Computed values

| formula | space group | method | result |
|---|---|---|---|
| orthorhombic Bi2SiO5 | Cmc2_1 | DFT-r2SCAN | energy of the cheapest swap of two unlike atoms 2.32 eV |
| W3B2 | P4/mbm | DFT (LDA) | energy of formation -0.31 eV per atom |